Simulation summary

* Sr₂Ge₃O₈ (space group No. 12), mobile electrons: r²SCAN with spin–orbit coupling thermoelectric power at 900 K and a carrier density of 1e+18 cm⁻³ -514 μV K⁻¹, thermoelectric power at 900 K and a carrier density of 1e+19 cm⁻³ -318 μV K⁻¹, thermoelectric power at 900 K and a carrier density of 1e+20 cm⁻³ -140 μV K⁻¹
* Ag₅PTe₂S₄ (space group No. 38), mobile electrons: HSE06 with spin–orbit coupling thermoelectric power at 900 K and a carrier density of 1e+18 cm⁻³ -31 μV K⁻¹, thermoelectric power at 900 K and a carrier density of 1e+19 cm⁻³ -41 μV K⁻¹, thermoelectric power at 900 K and a carrier density of 1e+20 cm⁻³ -102 μV K⁻¹, thermoelectric power at 900 K and a carrier density of 1e+21 cm⁻³ -6 μV K⁻¹
* Zr₂FePtSb₂ (space group No. 122), holes in the valence band: HSE06 with spin–orbit coupling thermoelectric power at 900 K and a carrier density of 1e+18 cm⁻³ 804 μV K⁻¹, thermoelectric power at 900 K and a carrier density of 1e+19 cm⁻³ 610 μV K⁻¹, thermoelectric power at 900 K and a carrier density of 1e+20 cm⁻³ 412 μV K⁻¹, thermoelectric power at 900 K and a carrier density of 1e+21 cm⁻³ 218 μV K⁻¹
* pyrochlore lutetium titanate, mobile electrons: r²SCAN with spin–orbit coupling thermoelectric power at 900 K and a carrier density of 1e+18 cm⁻³ -790 μV K⁻¹, thermoelectric power at 900 K and a carrier density of 1e+19 cm⁻³ -592 μV K⁻¹, thermoelectric power at 900 K and a carrier density of 1e+20 cm⁻³ -397 μV K⁻¹, thermoelectric power at 900 K and a carrier density of 1e+21 cm⁻³ -222 μV K⁻¹